First-principles data

We ran RPBE//rev-vdW-DF2 on CH3CHCHC* → CH3CCHC* + H* on Al/Cu-terminated θ-CuAl2(101) (remark: the surface itself rearranges) and found that its reaction barrier measured from the adsorbed reactant is 1.20 eV. We ran rev-vdW-DF2 on the reaction SiBr(CH3)3* → SiBr(CH3)2* + CH3* on W(110) (remark: this method missed its lab check; only an estimate, as no saddle converged; further bonds break past the saddle; the top lies below the separated reactants or products) and found that its reaction barrier measured from the adsorbed reactant is 0.52 eV and its transition-state energy referenced to the vapor-phase reactant is -0.25 eV. When formation of cyclo[CCCHCH(O)CH]* and H* from cyclo[CCHCH(O)CHCH]* on the Rh(100) facet is calculated with RPBE//rev-vdW-DF2, the reaction barrier measured from the adsorbed reactant is 0.64 eV. When the reaction Ru(C6H6)(chd)* → Ru(cyclo[CCHCHCHCHCH])(chd)* + H* on Al/Ru-terminated RuAl(110) (chd: 1,3-cyclohexadiene) is calculated with optB88-vdW//rev-vdW-DF2 (remark: the same calculation in rev-vdW-DF2 missed its lab check), the reaction barrier measured from the adsorbed reactant is 0.26 eV and the transition-state energy referenced to the vapor-phase reactant is -0.83 eV. When SiHCl3* → SiHCl2* + Cl* on a NiSi(111) slab (Ni/Si-terminated) with a preadsorbed Cl coverage of 6.9 nm⁻² (cell cross-section 1.16 nm^2) is calculated with r2SCAN+rVV10//rev-vdW-DF2 (remark: the same calculation in rev-vdW-DF2 missed its lab check on clean surfaces' barriers; the layer rearranges into a higher form than its reference, and a lower one may exist), the reaction barrier measured from the adsorbed reactant is 2.09 eV, the Ea,rev (from separately adsorbed products) is 1.94 eV and the transition-state energy referenced to the vapor-phase reactant is 1.70 eV. We ran rev-vdW-DF2 on Cu–CH3C(O)CHC(CH2)O bond cleavage in Cu(CH3C(O)CHC(CH2)O)*, giving Cu* and CH3C(O)CHC(CH2)O*, on Al/Cu-terminated η2-CuAl(001) (axes b < c < a) (remark: this method missed its lab check) and found that its reaction barrier measured from the adsorbed reactant is 0.64 eV. We ran optB88-vdW//rev-vdW-DF2 on the reaction CC(O)CC(O)O* → OC(O)CCO* + C* on Ir(100) (remark: the same calculation in rev-vdW-DF2 missed its lab check) and found that its reaction barrier measured from the adsorbed reactant is 0.94 eV. We ran rev-vdW-DF2 on the reaction (Cp)* → cyclo[CCHCHCHCH]* + H* on Si-terminated HfSi(210) (axes b < c < a) (remark: this method missed its lab check) and found that its reaction barrier measured from the adsorbed reactant is 1.38 eV. We ran optB88-vdW//rev-vdW-DF2 on the reaction Hf(N(CH3)2)3(NH2)(Cp)* → Hf(N(CH3)2)3Cp(NH)* + H* on Hf/N-terminated HfN(100) (remark: the same calculation in rev-vdW-DF2 missed its lab check; only an estimate, as no saddle converged) and found that its reaction barrier measured from the adsorbed reactant is 1.12 eV. We ran rev-vdW-DF2 on the elementary step CH3CH2OH* + * → CH2CH2OH* + H* on Pt(111) (remark: this method missed its lab check) and found that its reaction barrier measured from the adsorbed reactant is 0.77 eV and its transition-state energy referenced to the vapor-phase reactant is 0.09 eV. When dissociation of adsorbed AlF3 into AlF2* and F* on Al-terminated NiAl(100) is calculated with r2SCAN+rVV10//rev-vdW-DF2 (remark: the same calculation in rev-vdW-DF2 missed its lab check), the reaction barrier measured from the adsorbed reactant is 0.59 eV and the transition-state energy referenced to the vapor-phase reactant is -2.52 eV. When the reaction SiH3Cl* → SiH3* + Cl* on Si-terminated IrSi(011) (axes b < a < c) precovered with 2.5 CH2CHCH2 per nm² (1.57 nm² cell) is calculated with rev-vdW-DF2 (remark: this method missed its lab check on clean surfaces' barriers; the saddle has no imaginary mode on a rigid slab; the layer rearranges into a higher form than its reference, and a lower one may exist; the saddle is mainly another motion than the bond's breaking; further bonds break past the saddle), the reaction barrier measured from the adsorbed reactant is 0.61 eV, the Ea,rev (from separately adsorbed products) is 2.10 eV and the transition-state energy referenced to the vapor-phase reactant is 0.30 eV.